Calculated properties

Q: What does r2SCAN meta-GGA give for dicobalt nitride (Co2N) [Pbcn]?
A: The density of electronic states at εF is 0.75 per eV per atom.

Task: estimate the r2SCAN meta-GGA result for ZnPt3Sr2Ge4 [P-4m2].
Answer: density of electronic states at εF 0.39 per eV per atom

Task: estimate the r2SCAN meta-GGA result for Au2YCa2 [P4/mbm].
Answer: density of electronic states at εF 0.57 per eV per atom

Q: What does r2SCAN+rVV10 give for GaAu3Ba2Sb4 [P-4m2]?
A: The density of electronic states at εF is 0.27 per eV per atom.

Q: What does r2SCAN meta-GGA give for InNd2Ge2 [P4/mbm]?
A: The density of electronic states at εF is 0.41 per eV per atom.

Task: estimate the r2SCAN meta-GGA result for Mn6NbTi5 [Immm].
Answer: density of electronic states at εF 0.77 per eV per atom

Q: What does r2SCAN meta-GGA give for InNiY [Pnma]?
A: The density of electronic states at εF is 0.58 per eV per atom.

Task: estimate the r2SCAN meta-GGA result for GaNb2Sb3 [P-4m2].
Answer: density of electronic states at εF 0.25 per eV per atom

Q: What does r2SCAN meta-GGA give for ZnRhNb [P-62m]?
A: The density of electronic states at εF is 0.82 per eV per atom.

Task: estimate the r2SCAN meta-GGA result for Sc4RuIn3 [P4/mmm].
Answer: density of electronic states at εF 0.40 per eV per atom

Task: estimate the r2SCAN meta-GGA result for ZnRh14Mn [Amm2].
Answer: density of electronic states at εF 1.19 per eV per atom

Task: estimate the r2SCAN meta-GGA result for V6CN2 [P42/mnm].
Answer: density of electronic states at εF 0.91 per eV per atom

Q: What does r2SCAN+U give for MoCr3Rb2F12 [C2/m]?
A: The density of electronic states at εF is 0.052 per eV per atom.

Q: What does r2SCAN meta-GGA give for BaSrGa2 [Amm2]?
A: The density of electronic states at εF is 0.94 per eV per atom.

Task: estimate the r2SCAN meta-GGA result for SnAlLa [P-6m2].
Answer: density of electronic states at εF 0.17 per eV per atom

Q: What does r2SCAN+rVV10 give for ordered Hg0.5Cd0.5Se [R3m]?
A: The density of electronic states at εF is 0.002 per eV per atom.